First-principles data

At the DFT (r2SCAN) level, indium orthotantalate [C2/m] shows a single-crystal elastic constant C46 of 3.4 GPa.